Within PBEsol, a (010) slab of In4Sr3Ge2 [C2/m, No. 12] (4.6 Å film) is found to have an electronic DOS in a window of about ±0.2 eV centered on the Fermi energy of 0.842 states/eV per atom.
Within r2SCAN, the (001) surface of Au2Cu3Al2 [C2/m] (12.6 Å film) is found to have an electronic DOS in a window of about ±0.2 eV centered on the Fermi energy of 0.360 states/eV per atom.